- KLiTa2O6 (R3): SevenNet-l3i5+D3(BJ) (machine-learned potential) elastic constant C11 166.8 GPa, elastic constant C12 19.48 GPa, elastic constant C13 42.60 GPa, elastic constant C33 205.9 GPa, elastic constant C44 -16.13 GPa
- omega-tantalum (No. 191): EAM (force field) elastic constant C11 260.9 GPa, elastic constant C12 162.9 GPa, elastic constant C13 82.38 GPa, elastic constant C33 373.6 GPa, elastic constant C44 -20.34 GPa
- RuCoSi4 (No. 166): MACE-MPA-0 (machine-learned potential) (remark: doubtful: it relaxed to a cell whose proportions differ from the given one's by over 8%) elastic constant C11 197.9 GPa, elastic constant C12 142.5 GPa, elastic constant C13 149.4 GPa, elastic constant C33 218.7 GPa, elastic constant C44 30.07 GPa
- AgCuPtSn (No. 216): MACE-MPA-0 (machine-learned potential) elastic constant C11 102.7 GPa, elastic constant C12 119.9 GPa, elastic constant C44 32.27 GPa
- Al4C2Sn (No. 160): PET-MAD-S 1.6 (machine-learned potential) elastic constant C11 192.4 GPa, elastic constant C12 83.08 GPa, elastic constant C13 38.01 GPa, elastic constant C33 118.0 GPa, elastic constant C44 -364.7 GPa
- InBN2 (No. 160): PET-MAD-S 1.6 (machine-learned potential) elastic constant C11 -102.8 GPa, elastic constant C12 472.5 GPa, elastic constant C13 121.8 GPa, elastic constant C33 555.3 GPa, elastic constant C44 49.28 GPa
- TaAl (P4/mmm): PET-MAD-S 1.6 (machine-learned potential) elastic constant C11 266.5 GPa, elastic constant C12 47.32 GPa, elastic constant C13 119.7 GPa, elastic constant C33 179.3 GPa, elastic constant C44 93.68 GPa
- AgCuPdSn (No. 160): PET-OMat-S (machine-learned potential) elastic constant C11 146.1 GPa, elastic constant C12 106.5 GPa, elastic constant C13 69.69 GPa, elastic constant C33 167.1 GPa, elastic constant C44 6.36 GPa
- TiNiAl (P3m1): MACE-MPA-0 (machine-learned potential) elastic constant C11 146.6 GPa, elastic constant C12 72.06 GPa, elastic constant C13 81.34 GPa, elastic constant C33 236.9 GPa, elastic constant C44 29.21 GPa
- sodium chromium disulfide (No. 164): CHGNet 0.3.0 (machine-learned potential) elastic constant C11 67.91 GPa, elastic constant C12 30.65 GPa, elastic constant C13 24.61 GPa, elastic constant C33 58.54 GPa, elastic constant C44 -1.47 GPa
- NaNbS3 (No. 161): MACE-MPA-0+D3(BJ) (machine-learned potential) (remark: doubtful: the cell is unstable against strain in DFT) elastic constant C11 79.51 GPa, elastic constant C12 59.14 GPa, elastic constant C13 41.81 GPa, elastic constant C33 66.63 GPa, elastic constant C44 -3.32 GPa
- fcc indium: PET-OMat-S (machine-learned potential) elastic constant C11 26.83 GPa, elastic constant C12 38.37 GPa, elastic constant C44 21.05 GPa